Simulation summary

LAK on r2SCAN geometries run on In-Ga-Zn oxide (amorphous, 2:3:1 metal atomic ratio), Ga atom (bonded to 4 O; to 5 O without the defect; 3.93 Å from the defect) at interstitial H (charge -1; as a hydroxyl; nearest metals In at 2.6 Å, In at 2.7 Å, In at 2.7 Å, In at 2.8 Å and In at 2.9 Å) (remark: such values missed their lab check; a learned potential made the glass; it may ionize in a larger cell; metals trap two of the electrons, and in HSE06 such forms are almost never as stable as charge +1; includes a lasting rearrangement of the glass) finished: quadrupole coupling C_Q of ⁷¹Ga = 25.5 MHz
HSE06 run on gallium nitride, substitutional Mo on the Ga site (MoGa), charge +2, spin 1/2, about Cs symmetry, nucleus: Ga with 4 N at 1.92 to 2.03 Å, 3.27 Å from the atom with the most spin (remark: the isotropic part lacks core polarization) finished: isotropic ⁶⁹Ga hyperfine coupling a = 3.90 MHz, axial ⁶⁹Ga hyperfine coupling b (A∥ = a + 2b) = -0.63 MHz
r2SCAN with semicore states run on amorphous In-Zn-O with In:Zn = 1:3, Zn atom (bonded to 4 O at 1.96 to 2.09 Å), defect-free, quenched sample 5 (remark: such values missed their lab check; a learned potential made the glass) finished: quadrupole coupling C_Q of ⁶⁷Zn = 19.0 MHz
transition-state theory on PBEsol run on Co adatom on Ir(110) (remark: the same calculation in r2SCAN+rVV10 missed its lab check on barriers; the prefactor is assumed, and may be tenfold off) finished: rate per path of exchange with a surface atom (25 °C) = 3.1e-09 s⁻¹, rate per path of exchange with a surface atom (100 °C) = 4.8e-05 s⁻¹, rate per path of exchange with a surface atom (250 °C) = 2.8 s⁻¹, rate per path of exchange with a surface atom (400 °C) = 1200 s⁻¹
optB86b-vdW on r2SCAN geometries run on dimolybdenum carbide [Pbcn], Si solute, rich limits set by the pure elements or spontaneous vacancies, ignoring other compounds (remark: not checked against measurements) finished: equilibrium activation energy of diffusion as an interstitial, from its most stable site (Mo-rich) = 3.08 eV, equilibrium activation energy of diffusion as an interstitial, from its most stable site (C-rich) = 3.36 eV
r²SCAN run on ruthenium [P6₃/mmc], S-F pair (S on the Ru site, F displaced off-centre within a vacant Ru site), 96-site supercell, 4.09 Å apart, on lattice sites 4.27 Å apart, sharing no host neighbours, F beside 3 Ru finished: shortest S-Ru distance = 2.30 Å, displacement of S off the lattice site = 0.52 Å
RPBE//rev-vdW-DF2 run on reaction MoOF4(g) + 3/16 chd(g) → Mo(s) + 1/8 CF4(g) + CF2O(g) + 3/2 HF(g), chd: 1,3-cyclohexadiene (remark: this method missed its lab check, putting depositions too far uphill) finished: electronic reaction energy = 3.27 eV, reaction free energy with each gas at 1 bar (200 °C) = 2.30 eV, reaction free energy with each gas at 1 bar (300 °C) = 2.11 eV, reaction free energy with each gas at 1 bar (400 °C) = 1.92 eV
binary-encounter-Bethe (BEB) theory on G0W0 levels//ωB97X-D3(BJ) run on gaseous CuCl2, name: copper dichloride (remark: not checked against measurements) finished: electron-impact ionization rate coefficient (Maxwellian electrons, kT = 2 eV) = 1.5e-16 m³/s, electron-impact ionization rate coefficient (Maxwellian electrons, kT = 3 eV) = 1.5e-15 m³/s, electron-impact ionization rate coefficient (Maxwellian electrons, kT = 5 eV) = 1.1e-14 m³/s, electron-impact ionization rate coefficient (Maxwellian electrons, kT = 10 eV) = 6.2e-14 m³/s
ωB97M-V/SMD//B3LYP-D4 run on second transition state in the aqueous cleavage of the Si-H bond of Si(OSiH3)2(SiH3)-H (a cluster model of silicon's native oxide) by HF2⁻ with NH4⁺, 3 further explicit waters, etchant at 1 mol/L, its parts already together, associative path; at this point: Si-H breaks and H transfer finished: Si-H Wiberg bond order (bond to the leaving group) = 0.30, intrinsic atomic orbital charge on the central Si = 1.43 e, intrinsic atomic orbital charge on the leaving H = -0.31 e
transition-state theory on r2SCAN+rVV10 run on a-La₂Si₂O₇, reaction Si-O + H2S → Si-SH + H-O of one molecule with one Si-O bond, at one 1.66 Å bond picked as typical, with the attacked Si bonded to 4 O, and the leaving O to 2 Si at an angle of 118° to the bond (remark: not checked against measurements; a learned potential made the glass; other bonds change too; the search is unsure in glasses with a metal; the highest of 2 saddles; includes the molecule's move from another atom, where it may react more easily; rough, as the saddle's unstable mode wasn't resolved; a higher saddle may lie on the way; no tunnelling or back reaction) finished: log10 of the rate constant in s⁻¹ (once the molecule is beside the bond, 400 °C) = 5.0, log10 of the rate constant in s⁻¹ (once the molecule is beside the bond, 900 °C) = 8.4
B3LYP-D4/C-PCM run on the third transition state in the aqueous oxidation of the Si-Si bond of SiH2(NH2)-SiH3 (a cluster model of silicon-rich nitride) by HO2⁻, 3 further explicit waters, etchant at 1 mol/L, multistep oxidation; at this point: Si-O forms, Si-Si breaks and O-O breaks finished: Si-Si distance (bond to the leaving group) = 2.457 Å, magnitude of the imaginary frequency = 510 cm-1
r2SCAN molecular dynamics run on clean W(100), one impact of a neutral 25 eV He atom, incident along the normal, on a line that passes 1.18 Å from W at the top and 1.79 Å from W at the top, slab at 0 K, depths below the host's highest atom, negative above it (remark: one trajectory, not a mean) finished: distance from the projectile to its nearest atom (at 12.5 fs) = 1.36 Å, distance from the projectile to its nearest atom (at 15.3 fs) = 1.24 Å, distance from the projectile to its nearest atom (at 30.4 fs) = 1.07 Å, distance from the projectile to its nearest atom (at 46.3 fs) = 1.31 Å, distance from the projectile to its nearest atom (at 87.4 fs) = 1.27 Å, distance from the projectile to its nearest atom (at 140.3 fs) = 1.50 Å